Calculated properties

Task: estimate the B3LYP-D4/C-PCM result for the first transition state in the aqueous cleavage of the B-O bond of [B(OH)3-OH]⁻ by HF (3 further explicit waters, etchant at 1 mol/L, dissociative path; at this point: B-O breaks).
Answer: B-O distance (bond to the leaving group) 1.921 Å and magnitude of the imaginary frequency 222 cm-1